Simulation summary

[DFT (r2SCAN)] C6H2N2TeBr2 (space group #14): shear modulus = 4 GPa, Young's modulus = 11 GPa
[DFT (r2SCAN)] Sr6Mg7H26 (space group C2/m) (remark: the crystal is unstable): energy cost of H2 loss = 0.69 eV per molecule